Simulation summary

Task: estimate the DFT-HSE06 result for Mg replacing Ga paired with Zn replacing Ga in GaN (charge -1, spin 1/2, about C1 symmetry, nucleus: Ga with 4 N at 1.92 to 1.96 Å, 3.64 Å from the atom with the most spin).
Answer: nuclear quadrupole coupling constant (NQCC) of gallium-69 -7.79 MHz, asymmetry parameter η 0.19, net spin within the atom's Voronoi cell -0.003 electrons, l = 0 projected spin population in the atom's PAW sphere -0.001 electrons, PAW-sphere p spin population of the atom -0.002 electrons and d-orbital spin population in the atom's PAW sphere 0.001 electrons